Computed values

According to ωB97X-D3(BJ), the reactant-side complex (gas-phase ligand exchange, PtF6 + SiH3N(CH3)2 → Pt(N(CH3)2)F5 + SiH3F) (triplet state) has a Pt-F distance (bond that the reaction breaks) of 1.98 Å, a Pt-F Mayer bond order (bond that the reaction breaks) of 0.50, a Si-N distance (bond that the reaction breaks) of 1.83 Å, a Si-N Mayer bond order (bond that the reaction breaks) of 0.79, a Pt-N distance (bond that the reaction forms) of 3.61 Å and a Pt-N Mayer bond order (bond that the reaction forms) of 0.00.
According to ωB97X-D3(BJ), the post-reaction complex for the gas-phase ligand metathesis PtF6 + Al(CH3)2Cl → PtClF5 + Al(CH3)2F (triplet state) has a Pt-F distance (bond that the reaction breaks) of 3.83 Å, a Pt-F Mayer bond order (bond that the reaction breaks) of 0.00, a Al-Cl distance (bond that the reaction breaks) of 3.75 Å, a Al-Cl Mayer bond order (bond that the reaction breaks) of 0.00, a Pt-Cl distance (bond that the reaction forms) of 2.20 Å and a Pt-Cl Mayer bond order (bond that the reaction forms) of 1.10.
At the ωB97X-D3(BJ) level, the transition state for the protolysis reaction PtF6 + HN(CH3)2 → Pt(N(CH3)2)F5 + HF in the gas phase (triplet pathway) shows a Pt-F distance (breaking bond) of 2.62 Å, a Pt-F Mayer bond order (breaking bond) of 0.17, a H-N distance (breaking bond) of 1.57 Å, a H-N Mayer bond order (breaking bond) of 0.13, a Pt-N distance (forming bond) of 2.72 Å and a Pt-N Mayer bond order (forming bond) of 0.17.